At the LAK level, Mo3Al3Si2Ge (C2, monoclinic) (remark: doubtful: it includes the strain energy of another functional's geometry) shows a MoAlGe–MoAlSi mixing energy (P3212 endmembers as reference) of 3.349 meV per atom.